Calculated properties

[G₀W₀@r²SCAN] AlSr2O3F in P4/nmm: calculated Eg (G0W0) = 6.25 eV
[G₀W₀@r²SCAN] InAsO4 in Pbcn: calculated Eg (G0W0) = 4.20 eV
[G₀W₀@r²SCAN] MgBa4TeO8 in Cmmm: calculated Eg (G0W0) = 4.57 eV
[G₀W₀@r²SCAN] AlCaGeN3 in P21: calculated Eg (G0W0) = 5.07 eV
[G₀W₀@r²SCAN] Cs3BSe3 in R-3c: calculated Eg (G0W0) = 3.90 eV
[G₀W₀@r²SCAN] Cd5ZnS6HCl in Pmn21: calculated Eg (G0W0) = 2.76 eV
[G₀W₀@r²SCAN] ZnLi2O2 in P63/mmc: calculated Eg (G0W0) = 4.00 eV
[G₀W₀@r²SCAN] Li2(NH3)2Te in P-3m1: calculated Eg (G0W0) = 2.94 eV